First-principles data

CeO2 (P42/mnm) was studied in DFT (PBE) (remark: doubtful: it includes the strain energy of another functional's geometry), where its ΔE vs. fluorite phase equals 122.3 meV atom⁻¹.

Within DFT (PBE), monoclinic HfO2 (P21/c) is found to have a ΔE vs. fluorite phase of -80.35 meV atom⁻¹.

monoclinic ZrO2 (P21/c) was studied in DFT (PBE) (remark: doubtful: it includes the strain energy of another functional's geometry), where its ΔE vs. fluorite phase equals -70.04 meV atom⁻¹.

SrF2 (Pnma) was studied in PET-MAD-S 1.6+D3(BJ) (machine-learned potential), where its ΔE vs. fluorite phase equals 26.26 meV atom⁻¹.